First-principles data

AlBi₂Ga in P3m1
functional: GGA-PBEsol
remark: doubtful
average DOS within approximately ±0.2 eV of the Fermi level: 0.043 states/eV per atom

(100)-oriented CoCu₂ surface in C2/m, t_film = 18.4 Å
functional: GGA-PBEsol
average DOS within approximately ±0.2 eV of the Fermi level: 0.985 states/eV per atom
spin polarization ratio near the Fermi energy: -62.20 %
maximum site-projected spin moment: 1.574 Bohr magnetons

hexagonal diamond Sn in P63/mmc, (0001) surface, 18.9 Å film, hydrogen-capped
functional: PBE+SOC
remark: doubtful
average DOS within approximately ±0.2 eV of the Fermi level: 0.026 states/eV per atom

Al₂CoCu in P4/mmm
functional: LDA
average DOS within approximately ±0.2 eV of the Fermi level: 0.500 states/eV per atom
mean magnitude of the group velocity on the Fermi surface: 4.425 10⁵ m/s
maximum site-projected spin moment: 0.000 Bohr magnetons